Crystal, Space group, System, Functional, Remark, Polycrystalline P-wave velocity [km s⁻¹], Isotropic aggregate VS [km s⁻¹], Debye characteristic temperature from elastic data [K], expt.
Ba2CdOsO6, Fm-3m, -, MACE-MPA-0 (machine-learned potential), -, 4.875, 2.498, 336.3, -
Li7Co, #225, -, HSE06, not the ground state; doubtful, 5.010, 2.804, 354.4, -
Ni6BBi2, #225, -, PET-OMat-S (machine-learned potential), -, 3.542, 0.668, 95.98, -
KDyTe2, R-3m, -, PBEsol, -, 2.986, 1.683, 171.3, -
AlGaIr4Co2, #123, -, PBEsol, -, 4.880, 2.290, 325.7, -
IrRe3, Pm-3m, -, PET-OMat-S (machine-learned potential), -, 5.240, 2.860, 386.3, -
Zn4CoY, #216, -, MACE-MPA-0 (machine-learned potential), -, 4.779, 2.558, 341.6, -
V2Ni3Pd3, Fmmm, on the lattice of V2Pd3Au3, PBEsol, -, 4.000, 2.473, 327.3, -
AuSn, #166, -, r2SCAN, -, 2.929, 1.161, 138.2, -
TlAgGeF6, #216, -, PET-MAD-S 1.6 (machine-learned potential), -, 3.400, 1.381, 181.7, -
PtFr2F6, #225, -, PET-MAD-S 1.6 (machine-learned potential), -, 2.679, 1.509, 182.1, -
OsTa3, #223, -, PET-OMat-S (machine-learned potential), -, 4.581, 2.315, 298.7, -
PbCoIrMn, #216, in the unit cell of MnIrCoGe, PET-OMat-S (machine-learned potential), -, 5.177, 1.933, 276.0, -
MnReB8, P2/m, on the lattice of MnFeB8, PBEsol, -, 9.983, 5.931, 1019, -
Sn2Rh, #225, -, PET-OMat-S (machine-learned potential), -, 3.776, 1.410, 170.2, -
CuCo7, #225, -, SevenNet-0 (machine-learned potential), -, 4.835, 2.217, 333.3, -
In2Al2P3Sb, Cm, -, r2SCAN, -, 5.349, 2.994, 339.8, -
Cu (copper), -, -, GFN1-xTB (tight binding), -, 3.538, 1.487, 207.9, "longitudinal speed of sound 5.01 km/s (298 K), transverse speed of sound 2325 m/s, or 2.325 km/s (fcc), Debye temperature 343 K (calorimetric, low temperature)"
PtCo, #62, -, r2SCAN, -, 4.601, 2.193, 309.6, -
Co2Rh3, #65, -, PBEsol, -, 6.101, 3.328, 476.6, -
Cu3Li, #221, -, SevenNet-l3i5 (machine-learned potential), -, 4.696, 2.290, 335.7, -
InCoRuV, #99, -, r2SCAN, -, 5.616, 3.072, 419.8, -
AlGaBAs3, #8, -, r2SCAN, -, 6.004, 3.590, 439.2, -
PtNi, P213, -, r2SCAN, doubtful: the cell is unstable against strain in DFT, 3.771, 0.979, 139.6, -
half-Heusler SnPtU, -, -, MACE-MPA-0 (machine-learned potential), -, 3.525, 1.770, 202.6, Debye temperature 185 K (MgAgAs type)
WN (tungsten mononitride), #186, -, PBEsol, -, 5.452, 2.313, 344.4, -
Al2RhFe, #123, -, r2SCAN, -, 6.898, 3.846, 551.8, -
Ca2CoNi3, C2/m, -, r2SCAN, -, 5.033, 2.609, 349.6, -
TlRhRuTi, #216, in the unit cell of TiRuRhAl, PET-OMat-S (machine-learned potential), -, 6.052, 2.889, 400.5, -
Co5Cu, #65, -, r2SCAN, -, 5.854, 3.022, 453.8, -
CdRh7, #225, -, HSE06, -, 5.905, 3.282, 450.7, -
Fe14AlPb, Cmmm, -, PBEsol, -, 5.543, 2.925, 427.5, -